- α-quartz SiO2 (10-10) slab, vicinal silanol coverage 7.6 nm⁻², etch step (*O)3Si(OH) + HCl(g) → (*O)2SiCl(OH) + *OH (HCl breaking the Si-O back bond), in-plane cell area of 1.31 nm²: HSE06-D3(BJ)//r2SCAN+rVV10 with a CCSD(T) cluster correction (remark: not checked against measurements) adsorption energy before reaction (negative if bound) -0.39 eV, reaction energy (from the separated reactants to the product) 1.22 eV